Calculations on a Ga atom (neighbours O at 1.87, 1.90 and 1.91 Å; nearest metal Zn at 2.81 Å; 1.32 Å from the defect) with the most spin in its sphere at an O vacancy (charge +1; the missing O was bonded to 2 In and 1 Ga; nearest metals Ga at 1.3 Å, In at 2.3 Å, In at 3.0 Å, Zn at 3.1 Å and Zn at 3.6 Å) in amorphous InGaZnO4 (cooled at 270 K/ps) with LAK on r2SCAN geometries (remark: not checked against measurements; a learned potential made the glass; it may ionize in a larger cell; the isotropic part lacks core polarization; this form is never the stable one in HSE06) yield an isotropic ⁶⁹Ga hyperfine interaction A$_{iso}$ of 3119 MHz, a ⁶⁹Ga principal HFCC (smallest in magnitude) of 3046 MHz, an intermediate-magnitude principal value of the ⁶⁹Ga hyperfine tensor of 3050 MHz and a largest-magnitude principal value of the ⁶⁹Ga hyperfine tensor of 3261 MHz.